Calculated properties

According to HSE, Ba24Bi15O60(PO4) (R3m) has a computed VBM–CBM gap of 2.82 eV.
At the r²SCAN level, Zn4Y3Si4 (Immm) shows a volume of 18.0 Å³/atom.
According to r²SCAN, the (10-10) surface of TmNi3Ga2 (P6/mmm) (no spin) has a surface energy per unit area of 1.87 J/m^2.
At the r²SCAN level, La4Ge3Sb (Cmmm) shows a formation enthalpy of -0.91 eV atom⁻¹.
At the r²SCAN+rVV10 level, Ba3OTe2 (P4/nmm) shows a shear modulus G of 17 GPa and an E-modulus of 45 GPa.
According to a hydrogen-like model (on r²SCAN's band mass), an antimony substitutional on calcium (SbCa) in SnCa6O8 (Fm-3m) (remark: a hydrogen-like estimate) has a donor level below the CBM (HSE06) of 0.05 eV.
According to r²SCAN+U, MnLiPO4 (Pnma) has a magnetization M of 0.00 μ_B/atom.
At the r²SCAN+rVV10 level, Ta2Zn2O7 (C2/m) shows an electron effective mass of 1.33 m0.
According to r²SCAN, the Zr8Mg(100) surface (Cmcm) has a surface energy per unit area of 1.59 J/m^2.
According to r²SCAN, CuLa2Te4 (P21) has a ρ_calc of 6.56 g/cm^3, a formation energy ΔEcp relative to the most competing phases of 25 meV/atom, a cohesive energy per atom of 4.34 eV atom⁻¹ and a density of states at the Fermi level of 0.07 per eV per atom. Experiment gives Cu0.5LaTe2 (alloy, orthorhombic, Pbcm) a density of 6.84 g/cm³ (X-ray density).
At the r²SCAN level, RuSn8Pt7S8 (P1) shows a bulk modulus K of 122 GPa.
According to r²SCAN, SnZn2GeN4 (Pmn21) has a ρ_calc of 6.34 g/cm^3, a formation energy ΔEcp relative to the most competing phases of 11 meV/atom and a cohesive energy per atom of 3.83 eV atom⁻¹.
According to r²SCAN, ZrLa4N4 (R-3m) has a surface energy of the easiest face's energetically favored termination at the upper limit of the N chemical potential of 0.60 J/m^2 and an electron work function for the energetically most favorable surface orientation and termination in the nitrogen-rich limit of 3.67 eV.
At the r²SCAN level, BiPd2 (I4/mmm) shows a ρ_calc of 12.56 g/cm^3, a formation energy ΔEcp relative to the most competing phases of 31 meV/atom, a cohesive energy per atom of 3.73 eV atom⁻¹ and a density of states at the Fermi level of 0.39 per eV per atom.
At the r²SCAN level, Bi15Gd16SbO48 (R3) shows a bulk modulus K of 71 GPa.
According to the study of doping limits (r²SCAN+rVV10, against HSE06's band edges), Mo2TeSe3 (P21/m) has an E_pin(p-type) − E_VBM of -1.13 eV and an n-type doping limit below the CBM of -0.96 eV.
According to r²SCAN, nitrogen at an interstitial site (N_i) in V4C (I41/amd) has a binding energy of a single interstitial N atom of 2.33 eV, a lattice volume expansion due to a single nitrogen interstitial of 5.9 Å3 and a M_tot(host cell + one N atom) − M_tot(host cell) of 0.00 μ_B.
According to r²SCAN, Ba8Sr7RuO32 (P1) has a ρ_calc of 5.09 g/cm^3, a formation energy ΔEcp relative to the most competing phases of 102 meV/atom and a cohesive energy per atom of 4.59 eV atom⁻¹.
According to r²SCAN, BaZnC2O6 (R3) has a bulk modulus K of 81 GPa.
At the r²SCAN+rVV10 level, MgSb2 (Immm) shows a shear modulus G of 27 GPa and an E-modulus of 71 GPa.
At the r²SCAN+rVV10 level, GdRh3B (Pm-3m) shows a shear modulus G of 92 GPa and an E-modulus of 240 GPa.
According to vdW-DF-cx, Sn2Sb2Te5 (P-3m1) has a computed offset of the lowest direct gap above the band gap Eg in a free-standing single layer of 0.07 eV, a single-layer E_vac − E_VBM (E_vac − EF for a metal) of 4.816 eV, a vacuum-level shift from one side of a freestanding layer to the other of 0.00 eV, a computed bandgap difference ΔEg (isolated layer minus bulk crystal) of 0.49 eV and a net sheet magnetisation of a free-standing layer of 0 μB per nm².
According to HSE, SnMgBi2O6 (R3) has a computed direct band gap of 4.43 eV and a computed Eg (with SOC) of 3.72 eV.
According to r²SCAN, the CeB6(110) surface (Pm-3m) has a surface energy per unit area of 1.95 J/m^2.
At the RPBE level, the (10-11) surface of LiCu2S2 (P-3m1) (slab: large) shows an Ead of Cl using RPBE of 0.35 eV.
According to GGA-PBEsol, Ca2Ir2Zn (Immm) has a magnetization M of 0.00 μ_B/atom.
According to HSE06, as a correction to r²SCAN+rVV10, the Ti4Bi2O11(110) surface (C2/m) has a HSE06 depth of the valence band maximum below the vacuum level of 6.89 eV and an electron affinity (EA) from the HSE06 hybrid functional of 3.30 eV.
At the r²SCAN level, the PbAg2P2O7(100) surface (P-1) shows a surface energy per unit area of 0.35 J/m^2.
At the HSE06+D3 level, YBiSe3 (R3m) shows a computed direct band gap of 1.42 eV, a computed Eg (with SOC) of 0.56 eV, a ρ_calc of 6.60 g/cm^3 and a formation energy ΔEcp relative to the most competing phases of 59 meV/atom.
At the r²SCAN level, the TaSc2C3(010) surface (Immm) shows an Ead (intact H2, r2SCAN) of -0.10 eV.
At the r²SCAN level, PdPbO2 (Imma) shows a ρ_calc of 9.43 g/cm^3, a formation energy ΔEcp relative to the most competing phases of -3 meV/atom, a cohesive energy per atom of 4.08 eV atom⁻¹ and a density of states at the Fermi level of 0.01 per eV per atom.
According to GGA-PBEsol, CaGe (Cmcm) has a bulk modulus K of 51 GPa.